DFT results

AuBi2Te [R-3m], (11-20) surface, 8.3 Å film; r²SCAN; density of states within about 0.2 eV of the Fermi energy 0.513 states/eV per atom
monoclinic La2Cu2O5 [C2/m]; SevenNet-0 (machine-learned potential); Voigt–Reuss–Hill shear modulus 43.80 GPa; Hill-averaged Young's modulus 115.5 GPa; νH 0.318; polycrystalline longitudinal sound velocity 5.117 km/s; polycrystalline transverse sound velocity 2.642 km/s; elastic-constant Debye temperature TD 363.2 K
tetragonal Sc3RuAg2 [P4/mmm]; PET-OMAD-S (machine-learned potential); formation enthalpy -0.44 eV per atom
monoclinic ordered In0.6Al0.1Ga0.3P [Pm]; GGA-PBEsol; mass density 4.408 g cm⁻³; mean nearest-neighbor separation 2.428 Å; cell parameter a 6.978 Å; cell length b 4.042 Å; lattice parameter c 16.65 Å; angle between the a and c axes of the conventional cell 97.94 degrees
Sc7NiI12 [R-3], neutral Sc interstitial, 40-atom cell; HSE06; total spin moment ms of the cell 3 μ_B; maximum spin magnetic moment on a single atom 0.712 μ_B
rhombohedral Ba2LaRuO6 [R-3], Rb substitutional on Ba, on 1 of 6 sublattice sites; GGA-PBEsol (remark: not the ground state); total spin moment ms of the cell 8 μ_B; maximum spin magnetic moment on a single atom 1.530 μ_B
orthorhombic ScNiLiAl [Imm2]; HSE06; volume 14.6 Å3/atom
monoclinic Ga2AlAsSb2 [Cm], Ge substitutional on Al, on 1 of 6 sublattice sites; optB88-vdW (remark: doubtful: it includes the strain energy of another functional's geometry); energy of substitution 1.07 eV
rhombohedral V2AlN [R-3m], neutral Al vacancy defect, 28-atom cell, chemical potentials of the pure elements; vdW-DF2 (remark: doubtful: it includes the strain energy of another functional's geometry); energy of formation 1.73 eV
(100)-oriented orthorhombic ordered Ga0.5Al0.5As surface [Imm2], 9.3 Å thick; PET-OMAD-S (machine-learned potential); surface energy σ 0.50 J/m2
triclinic Ta4Pt5Ge5 [P1], Si substitutional on Ge (9-fold site), on 1 of 10 sublattice sites; optB86b-vdW (remark: doubtful: it includes the strain energy of another functional's geometry); energy of substitution -0.17 eV
MnNi4Ge, (100)-oriented film, around 11 Å in thickness, indices relative to the ordered structure's axes, outermost Ni exchanged for Fe; HSE06; density of states within about 0.2 eV of the Fermi energy 0.229 states/eV per atom; spin polarization around the Fermi energy 17.93 %; maximum spin magnetic moment on a single atom 3.829 μ_B